crystal, space group, theory, average nearest-neighbor distance around Au (CN = 9) [Å], average nearest-neighbor distance around Cd (CN = 9) [Å]
Ca4CdAu3Zn8, Cm, PBEsol, 2.815, 2.873